First-principles data

- K2Pd3S4 (space group Fmmm): DFT-r2SCAN density 4.11 g/cm³, energy above competing phases -31 meV/atom, cohesive energy 3.71 eV/atom
- NbSBr (space group P21/m): r²SCAN+rVV10 density 5.14 g/cm³, energy above competing phases 66 meV/atom, cohesive energy 4.99 eV/atom, states at Fermi level 0.34 per eV per atom
- Na2CdS2 (space group Pbcn): r²SCAN+rVV10 density 3.16 g/cm³, energy above competing phases 30 meV/atom, cohesive energy 3.03 eV/atom
- Sr2Co2O5 (space group Pmc21): r²SCAN+U density 5.17 g/cm³